rev-vdW-DF2 gives δ-Ni₂Si(100), Ni termination, with B in a subsurface interstitial site (a, b, c labelled so that b < a < c, 1.9 B atoms per square nanometre, most stable site 2.15 to 4.3 Å beneath the surface) (remark: this method missed its lab check on pure metals; a host atom moved far off its site; metastable, as a structure with a displaced host atom lies lower) an energy relative to B on the surface of 1.09 eV.